Task: estimate the r²SCAN molecular dynamics result for a primary S recoil in tungsten(IV) sulfide (WS2) (2H polytype, 3-fold W-coordinated, 150-atom supercell at 0 K, r2SCAN+rVV10 lattice constants, recoil along [-1 0.04 0.96 0.42], 4° from the nearest bond direction, impact parameter 0.2 Å to the W atom 2.4 Å ahead, single trajectory at a 17.2 eV recoil).
Answer: PKA kinetic energy at t = 4.48 fs 14.72 eV, PKA kinetic energy at t = 5.68 fs 12.77 eV, PKA kinetic energy at t = 8.42 fs 6.06 eV, PKA kinetic energy at t = 11.9 fs 0.07 eV, PKA kinetic energy at t = 17.39 fs 6.88 eV and PKA kinetic energy at t = 26.66 fs 9.43 eV